## bare NiSi(010), in the setting Pnma, whose b is the shortest axis, surface Ni atom (bonded to 4 Si, and to Cl and Mo of the adsorbate; 0.4 Å above the adsorbate-free surface's top heavy atom) beside intact adsorbed MoO2Cl2, coverage 0.89 per nm²
r²SCAN ΔSCF on r²SCAN+rVV10 geometries results
remark: its lab check passed, but had no case like this; the thin slab distorts; the surface is metastable, as it has a lower form
XPS chemical shift of Ni 2p3/2 from the substrate component: -0.84 eV
initial-state Ni 2p3/2 chemical shift referenced to the substrate signal: -0.78 eV
final-state component of the Ni 2p3/2 CLS (referenced to the substrate line): -0.06 eV